First-principles data

We ran LAK on an ultrathin sheet of SnSSe (No. 12) (3-layer stack) and found that its conduction band minimum below the vacuum level is 5.12 eV.